Calculated properties

CaCu2SiSe4 in I-42m by SevenNet-0 (machine-learned potential) (remark: doubtful: it relaxed to a cell whose proportions differ from the given one's by over 8%; without LO-TO splitting) -> maximum zone-center phonon frequency (no LO-TO splitting) 384 cm^-1
Hf2ZrRh in P4/mmm by vdW-DF3-opt2 (remark: without LO-TO splitting) -> maximum zone-center phonon frequency (no LO-TO splitting) 188 cm^-1